Calculated properties

HSE06 on r2SCAN geometries run on amorphous In-Ga-Zn oxide (In:Ga:Zn = 1:3:2), O atom (neighbours Ga at 1.86 Å (which has 3 O), Ga at 1.92 Å (4 O), In at 2.19 Å (5 O); H at 2.24 Å; 1.88 Å from the defect) at an O vacancy holding one H (charge 0; as H on metal; the missing O was bonded to 3 Ga; nearest metals Ga at 1.9 Å, Ga at 1.9 Å, Ga at 2.5 Å, Ga at 3.3 Å and Ga at 3.3 Å) (remark: a learned potential made the glass; this form is never the stable one in HSE06) finished: site-projected s spin magnetisation (PAW sphere) = 0.009 electrons, α minus β p-electron population in the atom's PAW sphere = 0.054 electrons
HSE06 ΔSCF on r2SCAN+rVV10 geometries run on bare Si(100) slab with p(2×2) dimer buckling, C atom (bonded to 2 H and C, and to Si of the surface; one of 2 alike) of intact adsorbed C2H4, surface coverage 0.85 nm⁻² finished: C 1s XPS peak position on a binding-energy scale zeroed at the adsorbate-free surface's vacuum level and calibrated with one measured line = 288.87 eV
HSE06 run on polar orthorhombic (Pca21) ZrO2 with Gd on 6.25% of the cation sites, Ga on 6.25% of the cation sites and compensating vacancies on 3.12% of the O sites, stress-free, one quasi-random Zr28Gd2Ga2O62 cell, single domain, axis 1 the long one and 3 along the polarization as counted from fluorite (remark: not checked against measurements) finished: C11 = 265 GPa, C22 = 335 GPa, C33 = 372 GPa, C23 = 131 GPa, C13 = 79 GPa, C12 = 121 GPa
r2SCAN+rVV10 run on Mn adatom on free-standing 1L 1H-WS2 with a V_W + 3V_S defect complex of adjacent sites, cut from the upper face, where the adatom comes to rest after approaching the upper face finished: Bader partial charge of manganese = 0.84 e, site-projected moment of Mn (Hirshfeld scheme) = 3.16 μB, spin moment of the whole cell (N↑ − N↓) = 1 μB, nearest-neighbour Mn–S distance = 2.27 angstrom, nearest-neighbour Mn–W distance = 3.05 angstrom
B3LYP-D4/C-PCM with no outer waters run on [Pd(C3H4N2)(H2O)3]²⁺ dissolved in water, square planar, singlet, ligand bound by 1 ring N, protonated at ring N; ligand, in any protonation state: imidazole finished: bond length d(Pd–N) to the ligand's ring donor atom = 1.974 angstrom, r_min(Pd–O_water) = 2.051 angstrom, longest Pd–OH2 bond length = 2.083 angstrom
optB86b-vdW run on bilayer of MoSSe (S-Mo-Se from the bottom) in AbA AcA stacking, site order: bottom to top, uppercase = anion (remark: not checked against measurements) finished: Δφ (electrostatic potential in vacuum, above minus below) = 1435.9 mV
r2SCAN+rVV10 run on N2/NiAl(110), clean surface, non-dissociative adsorption, θ = 1.08 nm⁻² (remark: this method missed its lab check) finished: adsorption energy E_ads (negative = exothermic) = -0.21 eV
PBEsol run on Zr at the Cu(111)/TaN(0001) coincidence interface with N-terminated WC-type TaN, one solute atom per 0.66 nm², with TaN strained -0.6% and -0.6% to fit a 4:3 surface-cell match at 30° rotation (remark: the same calculation in r2SCAN missed its lab check; an idealized interface, with no sites tried inside the TaN; the two sides sheared, so it depends on the coverage; the fracture surfaces are metastable) finished: ΔW_sep per solute atom (Rice-Wang), solute on the TaN fracture surface, negative for embrittlement = -1.30 eV
r2SCAN+rVV10 run on a free-standing (011) film of 8 cation layers cut from polar orthorhombic (Pca21) Hf0.5Zr0.5O2, polar axis c, Hf and Zr in alternate planes, at +3% biaxial strain, bare, faces named by its polarization as cut (remark: this method missed its lab check; the film left that phase as it relaxed, and what it became depends on the search) finished: interlayer relaxation between cation layers 1 and 2 relative to the bulk (numbered from the positive polar surface) = -40.4 %, interlayer relaxation between cation layers 2 and 3 relative to the bulk (numbered from the positive polar surface) = 43.7 %, interlayer relaxation between cation layers 3 and 4 relative to the bulk (numbered from the positive polar surface) = -32.8 %, interlayer relaxation between cation layers 4 and 5 relative to the bulk (numbered from the positive polar surface) = 39.0 %, interlayer relaxation between cation layers 5 and 6 relative to the bulk (numbered from the positive polar surface) = -32.8 %, interlayer relaxation between cation layers 6 and 7 relative to the bulk (numbered from the positive polar surface) = 43.8 %
PBE0-D3(BJ)/SMD//B3LYP-D4 run on aqueous-phase oxidation of SiH2F-GeH3 (a cluster representing SiGe) at the Si-Ge bond by the HO2⁻ ion, explicit solvation by 3 extra waters, 1 molar etchant, oxidation in more than one elementary step (remark: this method missed its lab check) finished: free energy of the pre-reaction complex with respect to the isolated reactants at 25 °C = 23.1 kJ mol⁻¹, relative Gibbs energy of the intermediate adduct (25 °C, separated reactants taken as zero) = -35.0 kJ mol⁻¹, relative Gibbs energy of TS2 at 25 °C (forming Ge–O, breaking Si–Ge and O–O, separated reactants = 0) = -10.8 kJ mol⁻¹, free energy of the product complex with respect to the isolated reactants at 25 °C = -449.3 kJ mol⁻¹
optB88-vdW//rev-vdW-DF2 run on an adlayer of NH2 on Si-terminated MnP-type RhSi(011) (axes b < a < c), 1.58 nm² cell (remark: not checked against measurements; the surface itself rearranges) finished: E_f per adsorbate at 7.6 nm⁻² (average, referenced to NH3(g) and H2(g)) = -0.63 eV, E_f per adsorbate at 10.1 nm⁻² (average, referenced to NH3(g) and H2(g)) = -0.43 eV, E_f per adsorbate at 12.6 nm⁻² (average, referenced to NH3(g) and H2(g)) = -0.28 eV, E_f per adsorbate at 13.3 nm⁻² (average, referenced to NH3(g) and H2(g)) = -0.24 eV
LC-ωPBE-D3(BJ)/SMD//B3LYP-D4 run on aqueous cleavage of the Si-O bond of Si((CH2)3NH2)(OH)2-OSiH3 (a cluster model of a low-k film or a silane's monolayer) by F⁻, explicit solvation by 3 further H2O, 1 mol dm⁻³ etchant, by an associative mechanism (remark: this method missed its lab check; the change with temperature is unreliable) finished: decadic logarithm of the Eyring–Polanyi rate per bond in s⁻¹ at 80 °C with etchant at 1 mol dm⁻³ = -1.5
r2SCAN+rVV10 run on layered hexagonal phase of GaN with a lanthanum cation fraction of 8.33%, constrained to stay flat, wz (0001) in-plane lattice, ε_∥ = +2%, 1 SQS, Ga44La4N48 finished: unit-cell volume per cation site = 23.85 Å^3, axial ratio c/a = 1.514, average in-plane stress (positive = tensile, negative = compressive) = -6.3 GPa
transition-state theory on rev-vdW-DF2//r2SCAN+rVV10 run on amorphous WO3, OH coverage 4.1 nm⁻² (native WOx model), reaction Ru(tmm)(CO)3 → Ru(tmm)(CO)2* + CO (Ru(tmm)(CO)3 = tricarbonyl(trimethylenemethane)ruthenium) at a full inhibitor layer of trimethoxy(propyl)silane (bound by Si(nPr)(OMe)3 + H* → SiC5H13O2* + CH4O; 2.0 per nm²), surface cell area 1.46 nm², p = 10 Pa (remark: not checked against measurements; an unconfirmed saddle; one patch of a glass that a learned potential made; with estimated vibrations) finished: log10 of the net rate per site in s⁻¹ at 150 °C, ignoring competing reactions = -22.4, log10 of the net rate per site in s⁻¹ at 250 °C, ignoring competing reactions = -18.3, log10 of the net rate per site in s⁻¹ at 350 °C, ignoring competing reactions = -15.4
LAK + defect scattering theory run on AuAl2 (Fm-3m), Cl on Al's site (remark: not checked against measurements; spin-orbit coupling would change it) finished: dρ_0/dc (c → 0) = 15.8 μΩ cm per at.%
r2SCAN+rVV10 run on amorphous SiO2 surface with an OH density of 4.1 nm⁻², SiH4 adsorbed, A = 1.45 nm² per cell (remark: one patch of a glass that a learned potential made; the slab has a lower form) finished: d_min(Si_molecule–O_surface) = 3.23 angstrom, net Bader charge of the adsorbed molecule = 0.01 e
optB86b-vdW on r2SCAN geometries run on ditantalum nitride (P-31m), Au at the N position, lowest-energy inequivalent site (remark: not checked against measurements) finished: heat of solution of gold (references: bulk Au, N2) = 8.88 eV
PBE0-D3(BJ)//ωB97X-D3(BJ) run on gas-phase dissociative electron attachment e⁻ + ZrCpMe2 → ZrMe2⁻ + Cp (remark: not checked against measurements) finished: 0 K thermochemical threshold energy = 3.88 eV
rev-vdW-DF2 run on W(110) (clean surface), ordered monolayer of the carboxylic acid C13H26O2 (R-COOH → RCOO* + ½ H2, R = dodecyl), packing density 4.72 molecules/nm², 1 per supercell finished: number of gauche defects in the tails = 0 per cell, average number of bonds to the surface = 2 per molecule, mean O_ads–W_surf bond length = 2.10 angstrom
binary-encounter-Bethe (BEB) theory on Hartree-Fock orbitals with an ωB97M-V threshold run on gaseous GaS, name: gallium monosulfide (remark: not checked against measurements) finished: maximum total electron-impact ionization cross section = 7.55 Å², electron energy at which the ionization cross section peaks = 57 eV
HSE06 ΔSCF on r2SCAN geometries run on low-density amorphous InGaZnO4 (4.75 g/cm³), Ga atom (neighbours O at 1.80, 1.89 and 1.99 Å; H at 1.59 Å; nearest metal Zn at 3.20 Å; 1.59 Å from the defect) at an O vacancy holding one H (charge -1; as H on metal; the missing O was bonded to 2 In, 1 Ga and 1 Zn; nearest metals Ga at 1.7 Å, Zn at 2.6 Å, In at 2.6 Å, In at 3.0 Å and Zn at 3.4 Å) (remark: not checked against measurements; a learned potential made the glass; it may ionize in a larger cell; metals trap two of the electrons, and in HSE06 such forms are almost never as stable as charge +1; includes a lasting rearrangement of the glass; without the cell's charged background, about 0.2 eV higher per unit of positive charge) finished: Ga 2p core-level shift (CLS) from the mean Ga binding energy in the pristine film = -0.29 eV
r2SCAN run on amorphous Ga-Zn mixed oxide with a molar Ga-to-Zn ratio of 5:1, Ga atom (bonded to 4 O; 3.12 Å from the defect) at interstitial H (charge -1; as H on metal; nearest metals Ga at 1.5 Å, Ga at 1.8 Å, Ga at 3.0 Å, Ga at 3.1 Å and Ga at 3.2 Å) (remark: not checked against measurements; a learned potential made the glass; usually not the lowest form at this charge; without the cell's charged background, about 0.2 eV higher per unit of positive charge; with the core hole its sign may differ) finished: initial-state Ga 1s core-level binding energy shift relative to the Ga average in the defect-free film = -0.09 eV, initial-state ΔBE(Ga 1s) vs. the same atom without the defect = -0.07 eV
rev-vdW-DF2 run on CH3CNHCH2 adsorbed on the Ru (0001) facet finished: d_min(C–Ru), adsorbate C to surface Ru = 2.06 angstrom, d_min(N–Ru), adsorbate N to surface Ru = 2.19 angstrom, maximum C-N bond length within the adsorbate = 1.47 angstrom, adsorbate C–C bond length = 1.51 angstrom
ωB97M-V//r2SCAN+rVV10 run on MgCp2 adsorbed on a free monolayer of MoS2, with one top S in 16 missing, coverage 0.72 per nm², intact (remark: not checked against measurements) finished: adsorption energy E_ads (negative = exothermic) = -0.68 eV
RPBE//rev-vdW-DF2 run on MoO2Cl2* + H* → MoO2Cl* + HCl* on Mo(110) (5.3 H/nm² precoverage), in-plane cell area 1.12 nm² (remark: it may split as it lands; only an estimate, as no saddle converged) finished: transition-state energy relative to the separately adsorbed reactants = 2.79 eV
r2SCAN+rVV10 run on wurtzite AlN with 33.3% Y on the cation sublattice, (0001) film, equibiaxial strain -1%, one SQS realization (Al32Y16N48), single polarization domain (remark: not checked against measurements) finished: piezoelectric tensor component e33 = 1.91 C m⁻², piezoelectric tensor component e31 = -0.88 C m⁻², piezoelectric tensor component e15 = -0.53 C m⁻², clamped-film piezoelectric coefficient e31,f = -1.89 C m⁻²
ωB97M-V/C-PCM//B3LYP-D4 run on the aqueous cleavage of the Si-Si bond of SiH(OH)-SiH2 in the ring SiH(OH)(SiH2)3 (a cluster model of amorphous silicon) by water, 3 further explicit waters, in pure water, direct path with no adduct (remark: this method missed its lab check) finished: overall free-energy barrier ΔG‡ (25 °C, largest climb from the reactants or any earlier minimum) = 67.8 kJ mol⁻¹, per-bond log10 TST rate (rate in s⁻¹) in water alone at T = 25 °C = 0.9
RPBE//r2SCAN+rVV10 run on clean a-Al2O3, reaction AlCl3(CO)* + 3 H* (on O) → Al vacancy holding 3 H + AlCl3(CO)(g) at a top Al atom (originally bonded to 3 O), surface area of 1.11 nm² per cell (remark: not checked against measurements; a state may be metastable; one patch of a glass that a learned potential made) finished: E_des(etch product) = 1.17 eV
HSE06//r2SCAN+rVV10 run on a-Si3N4 with mixed NH2/NH termination (restructured, 0.9 NH2 groups/nm² exchanged for Cl), surface area of 1.16 nm² per cell (remark: one patch of a glass that a learned potential made) finished: highest occupied state of the slab's upper half relative to the vacuum level = -5.90 eV, LUMO level of the upper half of the slab relative to vacuum = -0.85 eV
PBEsol run on OH-covered monoclinic HfO2(-111) (2.3 terminal OH nm⁻², 2.3 bridging OH nm⁻²), band of the Hf-Cl stretch of Cl bonded to two Hf (one mode per cell) at the reacting site after the step O-H* + O-HfCl3* → (O)2HfCl2* + HCl (earlier: HfCl4 binds at O-H and loses Cl as HCl), in-plane cell area of 1.3 nm² (remark: not checked against measurements; the product may have lower forms) finished: IR band intensity per simulation cell (electric field along the surface normal) = 7.8 km/mol
PBE0-D3(BJ)//ωB97X-D3(BJ) run on gas-phase electron-impact dissociative ionization CoCl2(NH3) + e⁻ → NH3⁺ + CoCl2 + 2e⁻ (remark: not checked against measurements) finished: 0 K thermochemical threshold energy = 11.13 eV
detailed balance with unit sticking on rev-vdW-DF2 run on CH3C(CH2)CH3 on N-terminated ε-TaN(10-11) (remark: this method missed its lab check on binding energies) finished: log10 k_des (s⁻¹) at 200 °C = -2.0, log10 k_des (s⁻¹) at 300 °C = 1.5, log10 k_des (s⁻¹) at 400 °C = 3.9